Calculated properties

* the reaction cyclo[C(CHCH)CHCHCHCHCH]* + O* → cyclo[C(CHC)CHCHCHCHCH]* + OH* on Ru(10-15): rev-vdW-DF2 C-H bond length in the transition state (breaking bond) 1.25 Å, hydrogen-oxygen distance in the activated complex (bond being formed) 1.35 Å, magnitude of the imaginary frequency at the transition state in the rigid-slab approximation 1032 cm-1, net Bader charge of the adsorbate at the transition state -1.46 e, zero-point energy contribution to the forward activation barrier -0.11 eV
* α-Si3N4 (P31c), Mn on Si's site, on the 6c site with 4 N neighbours at a mean 1.74 Å: r²SCAN Bader charge on Mn for defect charge state q = +1 1.74 e, Bader charge on Mn for defect charge state q = 0 1.69 e, Bader charge on Mn for defect charge state q = -1 1.58 e, Bader charge on Mn for defect charge state q = -2 1.36 e